Simulation summary

compound & space group & case & theory & remark & result \\
\hline
SnGe3Si2N8 & Pm & -0.8% biaxial strain in the (001) plane & CHGNet 0.3.0 (machine-learned potential) & - & energy relative to the unstrained structure 1.123 meV/atom; avg. in-plane stress (+ = tension) -1.736 GPa \\
W$_{2}$MoO$_{9}$ & Cmmm & uniaxially strained by +2% along [010] & GGA-PBEsol & - & energy relative to the unstrained structure 6.185 meV/atom; uniaxial normal stress (compression negative) 6.864 GPa \\
In$_{6}$PAs$_{4}$Sb & R3 & uniaxially strained by +0.5% along [1$\bar{1}$00] & MACE-MPA-0 (machine-learned potential) & - & energy relative to the unstrained structure 0.127 meV/atom; uniaxial normal stress (compression negative) 0.270 GPa \\
HfZrTiN3 & P3m1 & +3% biaxial strain in the (0001) plane & PET-OMAD-S (machine-learned potential) & - & energy relative to the unstrained structure 21.95 meV/atom; avg. in-plane stress (+ = tension) 10.76 GPa \\
C-type Lu$_{2}$Si$_{2}$O$_{7}$ & - & uniaxially strained by +1.2% along [100] & GGA-PBEsol & - & energy relative to the unstrained structure 1.164 meV/atom; uniaxial normal stress (compression negative) 2.657 GPa \\
In3AlP2Sb2 & R3m & +1% uniaxial strain along [11-20] & GGA-PBE & - & energy relative to the unstrained structure 0.447 meV/atom; uniaxial normal stress (compression negative) 0.553 GPa \\
La$_{2}$Y$_{2}$Lu$_{2}$O$_{9}$ & P3m1 & uniaxially strained by +2.4% along [0001] & GGA-PBE & - & energy relative to the unstrained structure 2.879 meV/atom; uniaxial normal stress (compression negative) 2.667 GPa \\
ordered Mg$_{0.5}$Zn$_{0.5}$TiO$_{3}$ & R3 & biaxially strained by +1% in the (0001) plane, cell otherwise fixed & GGA-PBE & - & energy relative to the unstrained structure 2.575 meV/atom; avg. in-plane stress (+ = tension) 4.347 GPa \\
NaCrSe2 & R-3m & +1.5% shear strain between [0001] and [1-100] & PET-OMat-S (machine-learned potential) & - & energy relative to the unstrained structure 0.361 meV/atom; shear stress component 0.365 GPa \\
ordered Ta$_{0.5}$Nb$_{0.5}$As$_{0.5}$P$_{0.5}$ & Pmm2 & (001) biaxial strain, ε = +1.5% & GGA-PBE & - & energy relative to the unstrained structure 7.880 meV/atom; avg. in-plane stress (+ = tension) 5.120 GPa \\
wurtzite AlSb & - & (0001) biaxial strain, ε = +0.75% & GGA-PBEsol & - & energy relative to the unstrained structure 1.170 meV/atom; avg. in-plane stress (+ = tension) 0.873 GPa \\
wurtzite InP & P63mc & +1.6% uniaxial strain along [1-100], other dimensions held & GGA-PBEsol & - & energy relative to the unstrained structure 2.205 meV/atom; uniaxial normal stress (compression negative) 1.764 GPa \\
ordered AlP$_{0.2}$As$_{0.6}$Sb$_{0.2}$ & Imm2 & biaxially strained by +2.4% in the (001) plane, cell otherwise fixed & PET-OMat-S (machine-learned potential) & - & energy relative to the unstrained structure 12.20 meV/atom; avg. in-plane stress (+ = tension) 3.190 GPa \\
monoclinic KO3Cl & P21/m & +1.5% shear strain between [100] and [010] & PET-MAD-S 1.6+D3(BJ) (machine-learned potential) & - & energy relative to the unstrained structure 0.216 meV/atom; shear stress component 0.289 GPa \\
Pt3NiGe2Si2 & Pm & -0.8% biaxial strain in the (010) plane & SevenNet-0 (machine-learned potential) & - & energy relative to the unstrained structure 0.546 meV/atom; avg. in-plane stress (+ = tension) -0.700 GPa \\
ordered PtSi$_{0.25}$Ge$_{0.75}$ & Pm & (001) biaxial strain, ε = +3% & PET-MAD-S 1.6 (machine-learned potential) & - & energy relative to the unstrained structure 16.18 meV/atom; avg. in-plane stress (+ = tension) 4.832 GPa \\
InAlTe2 & R-3m & +2.4% uniaxial strain along [11-20], other dimensions held & PET-MAD-S 1.6 (machine-learned potential) & - & energy relative to the unstrained structure 3.732 meV/atom; uniaxial normal stress (compression negative) 1.694 GPa \\
ordered MgS$_{0.25}$Se$_{0.25}$Te$_{0.5}$ & P$\bar{4}$2m & biaxially strained by +1% in the (001) plane, cell otherwise fixed & GGA-PBEsol & - & energy relative to the unstrained structure 1.597 meV/atom; avg. in-plane stress (+ = tension) 0.906 GPa \\
MoSSe & - & two-dimensional crystal, biaxial strain ε$_{∥}$ = +1% & GFN1-xTB (tight binding) & - & energy relative to the unstrained structure 1.963 meV/atom; mean in-plane 2D stress (positive = tensile) 0.971 N/m \\
KAuS & Cmcm & uniaxially strained by -0.8% along [001] & SevenNet-0 (machine-learned potential) & doubtful: it relaxed to a cell whose proportions differ from the given one's by over 8% & energy relative to the unstrained structure 0.043 meV/atom; uniaxial normal stress (compression negative) -0.052 GPa \\
Co$_{3}$NiSi$_{8}$ & C2/m & (001) biaxial strain, ε = -1% & SevenNet-0 (machine-learned potential) & - & energy relative to the unstrained structure 0.538 meV/atom; avg. in-plane stress (+ = tension) -0.663 GPa \\
MgSnCSe & R3m & -2.4% strain along [11$\bar{2}$0], no Poisson relaxation & rSCAN & - & energy relative to the unstrained structure 4.163 meV/atom; uniaxial normal stress (compression negative) -2.622 GPa \\
Mn2HgSn & Pmmm & +4.5% biaxial strain in the (100) plane & MACE-MPA-0 (machine-learned potential) & - & energy relative to the unstrained structure 17.04 meV/atom; avg. in-plane stress (+ = tension) 3.456 GPa \\
Ga$_{2}$AlP$_{3}$ & P3m1 & (0001) biaxial strain, ε = -1% & r²SCAN & - & energy relative to the unstrained structure 2.810 meV/atom; avg. in-plane stress (+ = tension) -2.134 GPa \\